First-principles data

We ran DD-PBE0 on HSE06 geometries on a titanium substitutional on aluminum adjacent to an yttrium substitutional on aluminum in wurtzite aluminum nitride (#186) (charge 0, spin 1/2, about Cs symmetry, nucleus: N with 3 Al at 1.90 to 1.92 Å, 1 Ti at 2.05 Å and 1 Y at 2.90 Å, 2.05 Å from the atom with the most spin) and found that its isotropic ¹⁴N hyperfine coupling a is -2.59 MHz, its axial ¹⁴N hyperfine coupling b (A∥ = a + 2b) is 1.54 MHz, its quadrupole coupling eQVzz/h of ¹⁴N is -0.68 MHz and its net spin on the atom (in its Voronoi cell) is 0.034 electrons. When a carbon substitutional on boron adjacent to a hydrogen interstitial defect in hexagonal boron nitride (at the measured lattice, charge +1, spin 1/2, about C3v symmetry, nucleus: N with 3 B at 1.43 to 1.46 Å, 3.23 Å from the atom with the most spin, mean of 3 alike) is calculated with r²SCAN on HSE06 geometries (remark: this charge is never the stable one; in a test radical the isotropic part was over 25% off the all-electron value), the isotropic ¹⁴N hyperfine coupling a is 2.02 MHz and the axial ¹⁴N hyperfine coupling b (A∥ = a + 2b) is 1.72 MHz.